r²SCAN+rVV10 predicts that W₂NaRb₃O₈ in P-3m1 has a shear modulus of 18 GPa and a Young's modulus of 47 GPa.
r²SCAN+rVV10 gives CoFe₆Si in R3m a shear modulus of 87 GPa and a Young's modulus of 226 GPa.